DFT results

- triclinic Cs₄ZnGe₂O₇ (P1̄): r2SCAN meta-GGA electron effective mass at 17° from [111] 0.39 m0, electron m* at 17° relative to the c axis 0.45 m0, electron effective mass at 14° from [11̄0] 0.52 m0
- Ca4Si2O7F2 (P21/c): r2SCAN meta-GGA effective electron mass at 6° to the a* axis 0.52 m0, electron m* at 6° relative to the c axis 0.54 m0, electron effective mass m_e* along the b direction 0.57 m0
- RbK5Bi2 (P3m1): r2SCAN+rVV10 conduction-band effective mass parallel to the ab plane 0.14 m0, electron effective mass m_e* along the c direction 0.10 m0
- trigonal CaMgCdCl₆ (P3̄1c): r2SCAN+rVV10 conduction-band effective mass parallel to the ab plane 0.55 m0, electron effective mass m_e* along the c direction 0.60 m0
- C16H13N3S (P-1): r2SCAN+rVV10 electron effective mass at 12° from [111̄] 2.6 m0, electron effective mass at 6° from [11̄1̄] 7.5 m0, electron effective mass at 16° from [101] 13 m0
- KTl3Br6 (P21/c): r2SCAN+rVV10 electron m* at 15° relative to the c axis 7.9 m0, effective electron mass at 15° to the a* axis 11 m0, electron effective mass m_e* along the b direction 13 m0
- monoclinic Ca₄FeNi₂C₅ (C2/m): r2SCAN meta-GGA electron effective mass at 14° from [101̄] 0.54 m0, electron effective mass at 5° from [101] 1.9 m0, electron effective mass m_e* along the b direction 2.9 m0
- YNb2O5N (P1): r2SCAN meta-GGA effective electron mass at 2° to the a* axis 3.7 m0, electron effective mass m_e* along the b direction 5.4 m0, electron m* at 2° relative to the c axis 47 m0
- orthorhombic CsSr₂GaO₄ (Cmcm): r2SCAN meta-GGA electron effective mass m_e* along the a direction 0.35 m0, electron effective mass m_e* along the c direction 0.50 m0, electron effective mass m_e* along the b direction 0.59 m0
- C10H16O4 (P-1): r2SCAN+rVV10 conduction-band effective mass at 7° from the a axis 1.2 m0, electron effective mass at 25° from [111] 3.4 m0, electron effective mass at 4° from [011̄] 4.6 m0
- monoclinic Se₂Cl₂ (P2₁/c): r2SCAN+rVV10 electron effective mass at 10° from [101̄] 0.62 m0, electron effective mass m_e* along the b direction 5.3 m0, electron effective mass at 22° from c* 5.4 m0
- monoclinic Cs₃TlNp₂Se₆ (C2/m): r2SCAN+rVV10 electron effective mass m_e* along the b direction 6.0 m0, electron effective mass at 24° from [101] 19 m0